DFT results

MnNa2Cl4 (No. 55)
functional: r2SCAN+U+rVV10
calculated E_gap: 4.3 eV

Ag2HgS2 (C2/m)
functional: an optimally tuned hybrid with spin-orbit coupling
calculated E_gap: 2.0 eV